{"formula": "cubic HfTiAl4", "sg": "F-43m", "case": "neutral antisite Ti on the Hf sublattice, relative to the pure elements, supercell of 48 atoms", "xc": "HSE", "remark": "doubtful: it includes the strain energy of another functional's geometry", "ΔEf [eV]": 0.39}
{"formula": "tetragonal Ti4RuPd(1 1 0) surface", "sg": "P4/mmm", "case": "6.5 Å thick film", "xc": "GGA-PBEsol", "density of states within about 0.2 eV of the Fermi energy [states/eV per atom]": 1.611}